Calculated properties

r2SCAN gives AuF$_4$ (Fdd2) an E$_f$ of -1.0 eV/atom.
r2SCAN gives Ag2BeSnS4 (I-4) a S c-axis RMS displacement at 298 K of 0.120 Å and a u$_{rms}$ of S perpendicular to c at 298 K of 0.108 Å.
r2SCAN predicts that zinc iodate (P2$_1$) has a static dielectric constant ε$_0$ of 8.
r2SCAN predicts that CuAl$_3$P$_2$Se$_2$ (P-4m2) has a position of the strongest Raman peak of 455 cm⁻¹, a percent area of the most intense Raman band of 35, a scattering efficiency of the strongest Raman line of 800 ×10⁻⁹ per cm per sr, a Raman efficiency (total) of 2300 ×10⁻⁹ per cm per sr and a ⟨ε$_∞$⟩ of 7.16.
r2SCAN gives La$_2$AgP$_2$O (C2/m) an average La vibrational frequency ω$_{av}$ of 119 cm⁻¹, an average Ag vibrational frequency ω$_{av}$ of 105 cm⁻¹, an average P vibrational frequency ω$_{av}$ of 241 cm⁻¹ and an average O vibrational frequency ω$_{av}$ of 327 cm⁻¹.
r2SCAN gives CaYO(BO$_3$) (Pnma) (at 600 K) a lattice thermal conductivity (κ$_l$) along [100] of 1.9 W/mK, a b-axis lattice thermal conductivity of 3.6 W/mK and a lattice thermal conductivity κ$_l$ in the c direction of 2.4 W/mK.
HSE06 gives Sr 3d5/2 core electrons in strontium peroxide (Pnma) a binding energy E$_B$ (E$_{VBM}$ = 0) of 130.35 eV.
PBEsol + spin-orbit coupling gives ScPdPt2 (P4/mmm) a relative increase in electrical resistivity with temperature at 300 K of 0.35 % per K, an electrical resistivity at 77 K of 3.4 μΩ cm, a 8 nm wire resistivity at 300 K along the best of three axes of 28 μΩ cm, an electronic mean free path λ at T = 300 K weighted by contribution to the current of 7.2 nm, a Drude relaxation time at 300 K of 14 fs and a κ$_e$ (Wiedemann–Franz, 300 K) of 37 W/mK.
r2SCAN predicts that ScVCo$_2$Sb$_2$ (Pmn2$_1$) has an average Sc vibrational frequency ω$_{av}$ of 239 cm⁻¹, an average V vibrational frequency ω$_{av}$ of 228 cm⁻¹, an average Co vibrational frequency ω$_{av}$ of 223 cm⁻¹ and an average Sb vibrational frequency ω$_{av}$ of 158 cm⁻¹.
HSE06 + spin-orbit coupling predicts that holes in α-PtO2 (P-3m1) has a highest power factor normalised by the relaxation time at 300 K of 30 ×10¹⁰ W/(m K² s), a highest power factor normalised by the relaxation time at 600 K of 50 ×10¹⁰ W/(m K² s) and a highest power factor normalised by the relaxation time at 900 K of 64 ×10¹⁰ W/(m K² s).
HSE06 + spin-orbit coupling predicts that positive charge carriers (holes) in GaAl$_3$O$_6$ (P-1) has a Seebeck coefficient α for a doping density of 1e+18/cm³ at 300 K of 672 uV/K, a Seebeck coefficient α for a doping density of 1e+19/cm³ at 300 K of 474 uV/K, a Seebeck coefficient α for a doping density of 1e+20/cm³ at 300 K of 279 uV/K and a Seebeck coefficient α for a doping density of 1e+21/cm³ at 300 K of 110 uV/K.
r²SCAN + spin-orbit coupling predicts that positive charge carriers (holes) in Ag$_2$GaBSe$_4$ (I-4) has a Seebeck coefficient α for a doping density of 1e+18/cm³ at 900 K of 773 uV/K, a Seebeck coefficient α for a doping density of 1e+19/cm³ at 900 K of 578 uV/K, a Seebeck coefficient α for a doping density of 1e+20/cm³ at 900 K of 380 uV/K and a Seebeck coefficient α for a doping density of 1e+21/cm³ at 900 K of 187 uV/K.
r2SCAN predicts that Sc$_2$Al (P6$_3$/mmc) has an average Sc vibrational frequency ω$_{av}$ of 172 cm⁻¹ and an average Al vibrational frequency ω$_{av}$ of 230 cm⁻¹.
r2SCAN predicts that MgMnSc4S8 (R3m) (remark: without LO-TO splitting) has a highest optical phonon frequency at Γ of 367 cm⁻¹.
HSE06 + spin-orbit coupling predicts that electrons as charge carriers in NASICON-type SrTi$_4$(PO$_4$)$_6$ (remark: The electrons are so heavy that they may hop rather than move in bands, which the calculation assumes) has a highest power factor normalised by the relaxation time at 300 K of 3.1 ×10¹⁰ W/(m K² s), a highest power factor normalised by the relaxation time at 600 K of 3.4 ×10¹⁰ W/(m K² s) and a highest power factor normalised by the relaxation time at 900 K of 3.4 ×10¹⁰ W/(m K² s).
r2SCAN predicts that LaCuAl3 (I4mm) has an unscreened plasma frequency of 4.3 eV, an rms Fermi velocity of 0.71 ×10⁶ m/s, a D(E$_F$) including both spins of 0.28 per eV per atom, an electron-phonon coupling strength of 0.24, a transport electron-phonon coupling constant of 0.24 and a phonon energy at which the cumulative transport electron-phonon coupling reaches half its total of 17 meV.